Calculated properties

LDA predicts that Br on Si(111) at +0.8% strain (remark: counted from the hydrogen-terminated face) has a surface stress change of -0.222 N/m. DFT-PBEsol predicts that H/CN-functionalized 3C-SiC(111) (C face, H:CN = 2:1, ε = +0.8%) (remark: counted from the hydrogen-terminated face) has a surface stress change of 0.0539 N/m.